At the PET-OMAD-S (machine-learned potential) level, In4GaSb5 in R3m shows a c44 of 18.17 GPa, a Poisson's ratio (Voigt–Reuss–Hill average) of 0.288, an empirical Vickers hardness estimate of 3.135 GPa, a polycrystalline longitudinal sound velocity of 3.513 km s⁻¹, a transverse elastic wave velocity in the polycrystal of 1.916 km s⁻¹ and an elastic Debye temperature θD of 197.5 K.
According to MACE-MPA-0 (machine-learned potential), MnCoTi₂O₆ in R3 (remark: not the ground state) has a c44 of 33.90 GPa, a Poisson's ratio (Voigt–Reuss–Hill average) of 0.372, a polycrystalline longitudinal sound velocity of 6.634 km s⁻¹, a transverse elastic wave velocity in the polycrystal of 2.997 km s⁻¹ and an elastic Debye temperature θD of 451.4 K.
According to SevenNet-l3i5 (machine-learned potential), CoZn₃ in P4₂/mnm has a c44 of 46.48 GPa.
At the optB88-vdW level, rock-salt HfN in Fm-3m shows a c44 of 121.0 GPa, a Poisson's ratio (Voigt–Reuss–Hill average) of 0.256, a polycrystalline longitudinal sound velocity of 5.936 km s⁻¹, a transverse elastic wave velocity in the polycrystal of 3.397 km s⁻¹ and an elastic Debye temperature θD of 496.6 K. Measurements on it find a C44 of 150 GPa (rock salt), a Poisson's ratio of 0.25 (cubic) and a Debye temperature of 291 K (NaCl type, 298 K, diffraction, X-ray Debye-Waller factors).
According to EAM (force field), MgPd₆Au in P4/mmm has a c44 of 52.79 GPa.
According to PET-OMAD-S (machine-learned potential), TaNbC₂ in P6̄ has a c44 of 125.1 GPa.
According to PET-MAD-S 1.6 (machine-learned potential), Ag2CdSiSe4 in I-4 has a c44 of 15.69 GPa, a Poisson's ratio (Voigt–Reuss–Hill average) of 0.389, a polycrystalline longitudinal sound velocity of 3.517 km s⁻¹, a transverse elastic wave velocity in the polycrystal of 1.502 km s⁻¹ and an elastic Debye temperature θD of 171.2 K.
According to SevenNet-0 (machine-learned potential), Ag₃AsO₃ in R3c has a c44 of 17.60 GPa, a Poisson's ratio (Voigt–Reuss–Hill average) of 0.367, a polycrystalline longitudinal sound velocity of 3.512 km s⁻¹, a transverse elastic wave velocity in the polycrystal of 1.608 km s⁻¹ and an elastic Debye temperature θD of 221.1 K.